With r2SCAN meta-GGA, we obtain for FeMnY2O6 (P2_1/c) a shear elastic modulus of 78 GPa and an elastic modulus of 204 GPa.

Calculations on Pd4SrSb2 (P4_2/mnm) with r2SCAN meta-GGA yield a shear elastic modulus of 35 GPa and an elastic modulus of 94 GPa.

Calculations on ThY5N4 (C2/m) with r2SCAN meta-GGA yield a shear elastic modulus of 71 GPa and an elastic modulus of 177 GPa.

With r²SCAN+rVV10, we obtain for Cd4MgTe5 (P3m1) a shear elastic modulus of 13 GPa and an elastic modulus of 35 GPa.

With r2SCAN meta-GGA, we obtain for Y5Ga2Sb (I4/mcm) a shear elastic modulus of 31 GPa and an elastic modulus of 80 GPa.

With r2SCAN meta-GGA, we obtain for Sr2Pt3O8 (C2/m) a shear elastic modulus of 41 GPa and an elastic modulus of 110 GPa.

With r2SCAN meta-GGA, we obtain for Nb21S8 (I4/m) a shear elastic modulus of 82 GPa and an elastic modulus of 216 GPa.

With r2SCAN meta-GGA, we obtain for In2Hg5S8 (I-4m2) a shear elastic modulus of 15 GPa and an elastic modulus of 41 GPa.

With r²SCAN+rVV10, we obtain for MoPd7Se16 (R-3) a shear elastic modulus of 28 GPa and an elastic modulus of 78 GPa.

With r2SCAN meta-GGA, we obtain for Ti19O30 (P1) a shear elastic modulus of 91 GPa and an elastic modulus of 238 GPa.

Calculations on Sr5Ge2Bi (I4/mcm) with r²SCAN+rVV10 yield a shear elastic modulus of 26 GPa and an elastic modulus of 63 GPa.

Calculations on Ru2Ca2O7 (Fd-3m) with r2SCAN meta-GGA yield a shear elastic modulus of 95 GPa and an elastic modulus of 240 GPa.

With DFT (PBEsol), we obtain for Zr3Ge2 (P4/mbm) a shear elastic modulus of 87 GPa and an elastic modulus of 215 GPa.

Calculations on Ge2AsTe4 (C2/m) with r²SCAN+rVV10 yield a shear elastic modulus of 20 GPa and an elastic modulus of 53 GPa.

Calculations on beta-MgSO4 with r2SCAN meta-GGA yield a shear elastic modulus of 50 GPa and an elastic modulus of 122 GPa.

Calculations on SrTlCl3 (Pnma) with r²SCAN+rVV10 yield a shear elastic modulus of 8 GPa and an elastic modulus of 21 GPa.

Calculations on cubic SnCsBr3 with r²SCAN+rVV10 yield a shear elastic modulus of 11 GPa and an elastic modulus of 28 GPa.

Calculations on NaSCN (Pnma) with r2SCAN meta-GGA yield a shear elastic modulus of 8 GPa and an elastic modulus of 21 GPa.

Calculations on Rh2ThPr (Amm2) with r2SCAN meta-GGA yield a shear elastic modulus of 22 GPa and an elastic modulus of 62 GPa.

Calculations on Ti47MoIn16 (Cm) with r2SCAN meta-GGA yield a shear elastic modulus of 44 GPa and an elastic modulus of 115 GPa.

Calculations on K2NaBP2 (C2/m) with r2SCAN meta-GGA yield a shear elastic modulus of 10 GPa and an elastic modulus of 25 GPa.

Calculations on W3Ba2O10 (C2/m) with r²SCAN+rVV10 yield a shear elastic modulus of 71 GPa and an elastic modulus of 182 GPa.

With r2SCAN meta-GGA, we obtain for Ga2PbO4 (Ama2) a shear elastic modulus of 34 GPa and an elastic modulus of 87 GPa.

With r²SCAN+U, we obtain for NaUO3 (Pnma) a shear elastic modulus of 58 GPa.

Calculations on La4PdCu3 (Pmm2) with DFT (PBEsol) yield a shear elastic modulus of 13 GPa and an elastic modulus of 35 GPa.

With r2SCAN meta-GGA, we obtain for ZnCu2SiTe3S (Cm) a shear elastic modulus of 30 GPa and an elastic modulus of 77 GPa.

With r²SCAN+rVV10, we obtain for InCoZr (Pmma) a shear elastic modulus of 62 GPa and an elastic modulus of 158 GPa.

Calculations on Nb3Te2 (I4/mmm) with r²SCAN+D4 yield a shear elastic modulus of 30 GPa and an elastic modulus of 77 GPa.

With r2SCAN meta-GGA, we obtain for Sc2VRe3 (R-3m) a shear elastic modulus of 79 GPa and an elastic modulus of 209 GPa.

Calculations on TlCdEu2 (Fm-3m) with r²SCAN+rVV10 yield a shear elastic modulus of 21 GPa and an elastic modulus of 54 GPa.

Experimentally, Ta0.8W0.2 (alloy, Im-3m) has a Young's modulus of 269 GPa (polycrystal, powder metallurgy, read from smoothed curve). With r2SCAN meta-GGA, we obtain for WTa4 (I4/m) a shear elastic modulus of 75 GPa and an elastic modulus of 202 GPa.

With r2SCAN meta-GGA, we obtain for CoCuS4 (P2_1/c) a shear elastic modulus of 49 GPa and an elastic modulus of 125 GPa.